Calculated properties

compound & case & functional & remark & transition level ε(0/2−) measured from the VBM [eV] & pressure coefficient of ε(0/-2) − E$_{V}$ [meV/GPa] & pressure coefficient of the (0/-2) transition level relative to the conduction band, as depth below the CBM [meV/GPa] \\
\hline
m-HfO$_{2}$ & Sc at the Hf position paired with Y at the Hf position (ScHf–YHf), energetically preferred configuration in each charge state & DD-r2SCAN & the pair may not be bound; its two charges lie on unlike sites or axes; not checked against measurements & 1.52 & 3 & 5 \\